Calculated properties

GFN1-xTB (tight binding) gives ordered Ga0.25Al0.75As0.5P0.25Sb0.25 [Pm, #6] (+1% biaxial strain in (001), no Poisson relaxation) an energy relative to the unstrained cell of 2.213 meV/atom and a mean in-plane stress, positive in tension of 1.497 GPa.